Calculated properties

crystal, symmetry, system, theory, remark, calculated bandgap energy [eV], experimental value
Ag2CuSbSe4, Pmm2, -, DFT (PBEsol), -, 0.00, -
C2H6Br2SSe, P21/c, at 1.5 GPa, HSE06+D3(BJ), -, 3.40, -
GaBN2, P-4m2, "uniaxial ε_[110] = +2%, ε_⊥ = 0", HSE06 hybrid DFT, -, 4.33, -
C2ZnN2, I-42d, at 12 GPa, sX-LDA, -, 6.03, -
Sn2CdO3, P21/m, -, vdW-DF3-opt1, doubtful: the gap is so narrow that the bands may be crossed or inverted, 0.05, -
molybdenum sesquisulfide, P21/m, +0.5% [010] uniaxial strain, DFT (PBEsol), -, 0.00, -
K2WCl4I2, I4/mmm, -, DFT-LDA, -, 0.00, -
Pd3Al5, Pmmm, in the unit cell of Ag3Al5, PBEsol+DMFT, -, 0.00, -
WRuCo4, F-43m, -, HSE06 hybrid DFT, -, 0.00, -
Ag3AlS4, Pmm2, -, HSE06 hybrid DFT, -, 0.00, -
carbon disulfide, Pa-3, biaxially strained by -1.6% in the (001) plane, AK13, -, 3.82, -
cinnabar mercury telluride, -, "uniaxial ε_[0001] = -3.6%, ε_⊥ = 0", HSE06 hybrid DFT, -, 1.14, unstrained HgTe (phase not stated): band gap = 0.0 eV (zero-gap material)
V6TaMn, Cmmm, -, OFR2, -, 0.00, -
Mg2CdS2Te, Cmc21, biaxially strained by +3% in the (001) plane, HSE06 hybrid DFT, -, 2.81, -
CdGaAsSe, R3m, -, GW (G0W0 from r2SCAN), -, 1.13, -
Ag8Zr, I4/mmm, -, HSE12, -, 0.00, -